ScZnGa2 (P4/mmm) / r2SCAN meta-GGA / states at the Fermi level: 0.27 per eV per atom
MgPd5Se (P4/mmm) / r2SCAN meta-GGA / states at the Fermi level: 0.35 per eV per atom
Na2AgCuCl5 (Cmc21) / r²SCAN+U / states at the Fermi level: 0.38 per eV per atom
MnSnSb (Fmmm) / r2SCAN meta-GGA / states at the Fermi level: 0.49 per eV per atom
V3B2 (P4/mbm) / r2SCAN meta-GGA / states at the Fermi level: 0.31 per eV per atom
Ir2TiSn (I4/mmm) / r2SCAN meta-GGA / states at the Fermi level: 0.15 per eV per atom
ZrPdZn2 (Pmmn) / r2SCAN meta-GGA / states at the Fermi level: 0.27 per eV per atom
MoPt5Zn4 (P4/mmm) / r2SCAN meta-GGA / states at the Fermi level: 0.32 per eV per atom